Computed values

formula & symmetry & case & theory & theoretical width of the largest electronic gap close to E$_F$ [eV] & theoretical gap between the highest occupied and lowest unoccupied levels [eV] \\
\hline
orthorhombic Al$_2$InP$_3$ & Imm2 & neutral Al on the In site, 30-atom cell & DFT-PBEsol & 1.480 & 1.480 \\